{"compound": "ordered Mg0.5Hg0.25Zn0.25Te0.5Se0.5", "space_group": "Pmm2, no. 25", "method": "RS-DDH", "calculated E_g [eV]": 1.90}